{"formula": "CO* → C* + O* on Mo(110)", "xc": "optB88-vdW//rev-vdW-DF2", "remark": "not checked against measurements", "reaction energy (each species adsorbed separately) [eV]": -1.71}
{"formula": "Ru–ring bond cleavage in adsorbed Ru(cyclo[CCHCHCHCHCH]) on Ru(10-11), giving Ru* and cyclo[CCHCHCHCHCH]*", "xc": "RPBE//rev-vdW-DF2", "remark": "this method puts whole depositions too far uphill", "reaction energy (each species adsorbed separately) [eV]": -0.10}